DFT results

- Ni5 Pd2 Pt1 Si4 (#6), As_Si defect (next to 5 Ni, 2 Pd and 2 Pt), 1 of 8 replaced: PBEsol energy of substitution 1.19 eV
- nevskite (BiSe) (#164), vanadium-for-Bi substitution (site 1 of 3), 1 of 18 replaced: r2SCAN+D3(BJ) energy of substitution -0.68 eV